DFT results

## regular Si-N bond near the interface of Si3N4 on the polar faces of GaN, 1.1 Å into the amorphous Si3N4 from interface 2, the N face, (000-1), of GaN against Si3N4, total charge 0, reaction: Si-N + H2O → Si-OH + H-N
HISS results
remark: one path at one site in one model; the bonds that change differ from those named; an end point may not be fully relaxed; may include a change elsewhere in the stack; a higher saddle may be missing; more than one step, with one saddle converged; not checked against measurements
E_a,fwd: 1.61 eV